* the reaction WH2* → WH* + H* on W(110): RPBE//rev-vdW-DF2 activation barrier from the adsorbed reactant 0.59 eV
* Si(CH3)(OH)* → CH3* + SiOH* on Ru(0001): r2SCAN+rVV10//rev-vdW-DF2 (remark: the same calculation in rev-vdW-DF2 missed its lab check) activation barrier from the adsorbed reactant 0.37 eV
* reaction cyclo[CH2CHCHCHCHCH]* → C6H6* + H* on Si-terminated hexagonal MoSi2(10-11): r2SCAN+rVV10//rev-vdW-DF2 (remark: the same calculation in rev-vdW-DF2 missed its lab check) activation barrier from the adsorbed reactant 1.04 eV
* BH2Cl* → BHCl* + H* on Ir(111): RPBE//rev-vdW-DF2 (remark: only an estimate, as no saddle converged) activation barrier from the adsorbed reactant 0.22 eV, energy of the transition state relative to the gas-phase reactant -1.01 eV
* reaction cyclo[CCHCHCHCH]* → CHCHCHCHC* on Ni/Si-terminated NiSi(010) (axes b < a < c): optB88-vdW//rev-vdW-DF2 (remark: the same calculation in rev-vdW-DF2 missed its lab check) activation barrier from the adsorbed reactant 1.49 eV
* surface step BHOC(CH3)(CHC(CH3)(O))* → BOC(CH3)(CHC(CH3)(O))* + H* on the Mo(110) surface: RPBE//rev-vdW-DF2 activation barrier from the adsorbed reactant 0.31 eV
* reaction Ti(N(CH3)2)2(HCl)(NH2)* → Ti(N(CH3)2)2(NH2)* + HCl* on N/Ti-terminated TiN(100): optB88-vdW//rev-vdW-DF2 (remark: the same calculation in rev-vdW-DF2 missed its lab check; only an estimate, as no saddle converged; a reactant or product has no intact minimum; further bonds break past the saddle) activation barrier from the adsorbed reactant 0.21 eV
* the reaction COOH* → CO* + OH* on Al/Rh-terminated RhAl(110): RPBE//rev-vdW-DF2 (remark: the saddle is mainly another motion than the bond's breaking) activation barrier from the adsorbed reactant 0.45 eV